DFT results

* CrWN2 (P-6m2, #187): MACE-MPA-0 (machine-learned potential) volume 9.3 Å³ per atom
* ordered Si0.5Ge0.5 (P-3m1, #164), +4.5% biaxial strain parallel to (0001): Tersoff (force field) volume 22.8 Å³ per atom